| formula | space group | system | functional | remark | result |
|---|---|---|---|---|---|
| 1T-hafnium disulfide | P-3m1 | Sb_{Hf}, biaxial ε∥ = +3% on (0001), doping level 1/9 | HSE06 | doubtful | net μ_spin per cell 1 μ_B |
| sodium bismuth oxide (Na3BiO4) | P2/c | Ge_{Bi}, 1 out of 4 | LDA | - | net μ_spin per cell 1 μ_B; maximum local spin moment 0.494 μ_B |
| SrB4S7 | Pmn2_1 | As_{S} (site 4 of 4), 7.14% As doping | PBEsol | - | net μ_spin per cell 1.001 μ_B; maximum local spin moment 0.339 μ_B |
| ScBiAl2O6 | R3 | neutral Sc vacancy, 40-atom cell | LDA | doubtful: the moment doesn't fit the electron count, so bands are partly filled on this k-mesh | net μ_spin per cell 0.824 μ_B; maximum local spin moment 0.075 μ_B |
| ordered Sr0.25Ca0.75F2 | Pm-3m | O_{F}, 6.25% O doping | PBEsol | - | net μ_spin per cell 1 μ_B; maximum local spin moment 0.825 μ_B |
| Al2SeS | P-6m2 | Br substituting for Se, 1 in 8 | PBE+D3(BJ) | doubtful: the moment doesn't fit the electron count, so bands are partly filled on this k-mesh | net μ_spin per cell 0.852 μ_B; maximum local spin moment 0.042 μ_B |
| β-Si3N4 | P63/m | C substituting for N (site 1 of 2), 6.25% C | PBE | - | net μ_spin per cell 1 μ_B; maximum local spin moment 0.229 μ_B |
| indium gallium aluminum nitride (In2Ga3AlN6) | P3m1 | Cd_{Ga} (site 2 of 3), 16.7% Cd doping | revPBE | doubtful | net μ_spin per cell 0.451 μ_B; maximum local spin moment 0.154 μ_B |